Computed values

Ni9Si2Sb (P4/mmm), Co substituting for Ni (site 2 of 4), 5.56% Co by PBEsol => density of states N(E) averaged over approximately E$_{F}$ ± 0.4 eV 0.659 states/eV per atom
Mg3Cu8Zn (Cm), neutral Cu vacancy (site 5 of 6), 36-atom cell by PBEsol => density of states N(E) averaged over approximately E$_{F}$ ± 0.4 eV 0.362 states/eV per atom
CaCuF$_{5}$ (P$\bar{1}$, #2), Na substitutional on Ca, 1 out of 4 by PBEsol (remark: not the ground state) => density of states N(E) averaged over approximately E$_{F}$ ± 0.4 eV 0.258 states/eV per atom, DOS spin polarization near E$_{F}$ 44.62 %, net spin magnetization integrated over the cell 2.893 μB, largest on-site spin moment 0.906 μB
V$_{3}$Al (Pm$\bar{3}$n, #223) by HSE12s => density of states N(E) averaged over approximately E$_{F}$ ± 0.4 eV 0.710 states/eV per atom, DOS spin polarization near E$_{F}$ -41.69 %, largest on-site spin moment 0.645 μB
Ni$_{2}$Cu$_{3}$Ag$_{3}$Al$_{2}$ (Pm, #6) by r2SCAN => density of states N(E) averaged over approximately E$_{F}$ ± 0.4 eV 0.540 states/eV per atom, DOS spin polarization near E$_{F}$ -34.83 %, largest on-site spin moment 0.505 μB, ΔH$_{mix}$ relative to NiCu$_{3}$Al (R3m) and NiAg$_{3}$Al (R3m) 30.97 meV atom⁻¹
V$_{2}$Nb$_{3}$Ta$_{2}$C$_{7}$ (R3m, #160), Ge substitutional on C (site 6 of 7), dopant: Ge, 14.3% by HSE06 => density of states N(E) averaged over approximately E$_{F}$ ± 0.4 eV 0.356 states/eV per atom
Y$_{4}$Au$_{3}$Zn (P4/mmm, #123), Sn substitutional on Zn, 1 out of 4 by OFR2 => density of states N(E) averaged over approximately E$_{F}$ ± 0.4 eV 0.666 states/eV per atom
Mn$_{2}$NiGe (P4/mmm, #123), neutral antisite Mn on the Ni sublattice, 32-atom supercell by PBEsol => density of states N(E) averaged over approximately E$_{F}$ ± 0.4 eV 0.918 states/eV per atom, DOS spin polarization near E$_{F}$ 6.16 %, net spin magnetization integrated over the cell 37.36 μB, largest on-site spin moment 2.268 μB